Calculated properties

| crystal | space group | case | method | remark | activation energy for Ta-vacancy-mediated diffusion at equilibrium under Ta-rich conditions, referenced to the most stable site [eV] | equilibrium activation energy for diffusion by the Ta vacancy mechanism, relative to its most stable site (N-rich limit) [eV] |
|---|---|---|---|---|---|---|
| TaN | P-6m2 | Sc in solid solution, element-rich limits at μ_i = μ_i(pure element) or where a vacancy formation energy reaches zero, other compounds neglected | RPBE on r2SCAN geometries | the same calculation in r2SCAN missed its lab check | 6.17 | 4.28 |
| Ta2N | P-31m | K in solid solution, element-rich limits at μ_i = μ_i(pure element) or where a vacancy formation energy reaches zero, other compounds neglected | r²SCAN | this method missed its lab check | 6.07 | 4.53 |